glassy HfO₂, one triplet O2 molecule, at one cell's bottleneck, in a ring of 4 Hf and 4 O atoms, centred 1.73 Å from the nearest atom of the undisturbed glass, closest contact O to O 2.17 Å by transition-state theory on r2SCAN+rVV10 (remark: not checked against measurements; a learned potential made the glass; bonds of the glass change; the search can miss sites where the gas takes an electron or reacts; for the intact gas, which may also react with the glass; the gas is partly an ion, which semilocal DFT favours; some of the gas's spin passes to the glass; a lower path may be missing; the top is approximate, as no saddle converged; uncertain by an order of magnitude or more; a real film may be far more permeable) => log10 of the permeability in mol/(m s Pa) (that cell's, dilute gas, 25 °C) -70.8, log10 of the permeability in mol/(m s Pa) (that cell's, dilute gas, 200 °C) -50.6, log10 of the permeability in mol/(m s Pa) (that cell's, dilute gas, 400 °C) -40.3
hexagonal lanthanum sesquioxide, vacant oxygen site complexed with substitutional germanium on the lanthanum site (Va(O)–Ge(La)), charge +1, on the O site with 4 La at 2.37 to 2.45 Å by r2SCAN => Bader charge of O (one atom 2.2 Å from the defect's centre) -1.38 e, Bader charge of O (mean over 2 atoms 2.7 Å from the defect's centre) -1.36 e, Bader charge of La (one atom 3.0 Å from the defect's centre) 2.08 e, Bader charge of La (mean over 2 atoms 3.1 Å from the defect's centre) 2.07 e, Bader charge of O (mean over 2 atoms 3.2 Å from the defect's centre) -1.41 e, Bader charge of O (mean over 2 atoms 3.3 Å from the defect's centre) -1.38 e
uncovered (0001) face of ruthenium, C atom (bonded to O and 2 C, and to Ru of the surface; one of 2 alike) of intact adsorbed acetylacetone (enol), coverage 0.99 per nm² by RPBE ΔSCF on r2SCAN+rVV10 geometries (remark: not checked against measurements) => core-level C 1s binding-energy shift (relative to C bonded to O and 2 C in gaseous Hacac, C-O 1.25 Å, C-C 1.43 to 1.50 Å, after adding the adsorbate-free surface's work function) -1.82 eV
α-Al2O3 (space group R-3c), Ir on Al's site, charge -2, spin 1, about C3 symmetry, nucleus: Al with 6 O at 1.78 to 2.00 Å, 3.63 Å from the atom with the most spin, mean of 3 alike by PBEsol on HSE06 geometries (remark: this charge is never the stable one; the isotropic part lacks core polarization) => isotropic ²⁷Al hyperfine coupling a 3.07 MHz, axial ²⁷Al hyperfine coupling b (A∥ = a + 2b) 0.44 MHz
bare Cu(100), N atom (in H3N2; bonded to 2 H and N, and to Cu of the surface) of the adsorbed product of the step N2H4 → NHNH2* + H* (N2H4 dissociates at a bond to H), coverage 0.99 per nm² by r2SCAN+rVV10 (remark: the product may have lower forms) => bond length N-H 1.02 Å, bond length N-N 1.46 Å, bond length N-Cu (to the surface) 2.08 Å, height above the adsorbate-free surface's top heavy atom 1.9 Å
(0001)-oriented β-Si₃N₄ with 6.0 NH₂ and 6.0 NH surface species per nm², band of the scissor of NH2 bonded to Hf and Si (one mode per cell) at the reacting site before the step N-Hf(NH2)(NMe2)2* + NH3 → N-Hf(NH2)2(NMe2)* + HNMe2 (earlier: Hf(NMe2)4 binds at N-H and loses NMe2 as HNMe2, then NH3 replaces the grafted group's NMe2 with NH2, releasing HNMe2), 1.5 nm² cell by r2SCAN+rVV10 (remark: not checked against measurements) => infrared intensity (per cell, field normal to the surface) 4.3 km/mol
amorphous multicomponent oxide with In, Ga and Zn cations in a mole ratio of 1:3:6, Zn atom (bonded to 4 O at 1.92 to 1.99 Å), defect-free, quenched sample 5 by r2SCAN with semicore states (remark: such values missed their lab check; a learned potential made the glass) => quadrupole coupling C_Q of ⁶⁷Zn -18.7 MHz
the gas-phase insertion RhH(CO)4 + SiHCl → Rh(SiH2Cl)(CO)4 by PBE0-D3(BJ)//ωB97X-D3(BJ) (remark: the same calculation in ωB97M-V missed its lab check on activation energies) => activation enthalpy at 298 K (from separated reactants, singlet path) -41.2 kJ/mol
(112̄0) face of 4H-SiC terminated by hydrogen, reaction CH4(g) + H* → CH3* + H2(g) (exchange with a surface group; the two bonds swap partners) at a surface Si atom, 1.07 nm² cell by r2SCAN+rVV10 => change in the cell's outward dipole (at the transition state, from the surface before the step) 0.07 e Å, change in the cell's outward dipole (after the step, with any gaseous product gone, from the surface before the step) 0.06 e Å
Ir(111) with fcc-site O at one-quarter-monolayer coverage in a (2×2) arrangement, band of the bend of CH bonded to two C and Ru (mixed with the bend of OH bonded to two Ir; the 7th highest in wavenumber of 7 such; one mode per cell) at the reacting site after the step RuCp2 → C10H9Ru* + H* (RuCp2 dissociates at a C-H bond of a ring), 1.0 nm² cell by rev-vdW-DF2 (remark: such values missed their lab check in r2SCAN+rVV10; the product may have lower forms) => harmonic wavenumber 788 cm-1
TiTaN2 (space group I41/amd), Ag migration by the vacancy mechanism, an ordered alloy, on N's site, paired with a vacancy of N by optB86b-vdW on r2SCAN geometries (remark: the same calculation in r2SCAN missed its lab check; diffusion in real samples may be far faster) => activation energy of diffusion with equilibrium vacancies (against N2) 4.70 eV
(2×1)-reconstructed Ge(100) carrying one H on every dimer atom and 0.8 adsorbed HF/nm², 1.28 nm² cell by r2SCAN+rVV10 (remark: a rebuilt layer, which a real surface needn't reach; from a provisional projection) => mean H-Ge ICOHP (added H bonded to 1 Ge) -5.94 eV, mean H-Ge bond order ICOBI (added H bonded to 1 Ge) 0.94